Crystal  Space group  Case  Functional  Remark  Result
InGaZnO4  P2/m, #10  complex formed by H in an interstitial position and Al incorporated on the Ga sublattice (H_{i}–Al_{Ga}), Ga and Zn ordered in rows, charge +1, C1 but nearly Cs symmetry, local vibrational mode: the 3rd highest of 4  r2SCAN  may lie within the host's longitudinal optical band  fractional contribution of the defect's aluminum atom to the kinetic energy of the mode 0.29; fraction of the mode's kinetic energy on an O atom 1.80 Å from the defect's Al (larger fraction of 2 such atoms) 0.25; proportion of the vibrational mode's kinetic energy carried by an O neighbour 1.80 Å away from the Al of the defect (lesser share of 2 such neighbours) 0.20; fractional contribution of the defect's hydrogen atom to the kinetic energy of the mode 0.07
α-cristobalite SiO2(101) surface with a single-silanol density of 4.9 nm⁻²  -  reaction O-Sn(NMe2)3* + H2O → O-Sn(NMe2)2(OH)* + HNMe2 (co-reactant's ligand exchange; following O-H* + Sn(NMe2)4 → O-Sn(NMe2)3* + HNMe2; the grafted Sn is bonded to one O of the surface), surface supercell of 1.63 nm²  rev-vdW-DF2//r2SCAN+rVV10  not checked against measurements  adsorption energy of the reactant before it reacts (negative values mean binding) -0.72 eV; reaction energy after desorption of the gaseous product, relative to the separated reactants -0.05 eV; reaction energy for the lowest-energy site found, between separated reactants and separated products -0.25 eV; energy change from separated reactants to products still adsorbed on the surface -0.73 eV; ΔE_des of the gaseous product 0.68 eV